Formula; Symmetry; Method; Remark; Highest phonon wavenumber at q = 0 (without LO–TO splitting) [cm^-1]
indium aluminum nitride In4AlN5; R3m, No. 160; optPBE-vdW; without LO-TO splitting; 722
potassium niobium telluride KNbTe2; P63/mmc, No. 194; PET-OMat-S+D3(BJ) (machine-learned potential); without LO-TO splitting; 265
Hg2 Se1 Te3 Zn2; P-4m2, No. 115; r2SCAN; without LO-TO splitting; 188
Ti3C2N; P-3m1; MACE-MPA-0 (machine-learned potential); without LO-TO splitting; 684